When Bi incorporated on the Mg sublattice (BiMg) in MgO (net charge +3 e) is calculated with GGA-PBEsol, the d_Bi–O (6 nearest O) is 2.10 angstrom and the radial force constant kr between Bi and each of its 6 nearest O neighbours is 11.3 eV/Å².